Computed values

* YYbAl2O6 (space group P-3m1), [1-100]–[0001] shear strain: +2.4%: DFT (PBEsol) mean nearest-neighbour (NN) spacing 1.924 Å, minimum distance from Y to its nearest neighbors 2.225 Å, longest Y–neighbour distance in the first coordination sphere 2.246 Å
* HfTiN (space group Cmmm), uniaxially strained by -1.5% along [100], zero transverse strain: r2SCAN meta-GGA mean nearest-neighbour (NN) spacing 2.116 Å, minimum distance from N to its nearest neighbors 2.081 Å, longest N–neighbour distance in the first coordination sphere 2.219 Å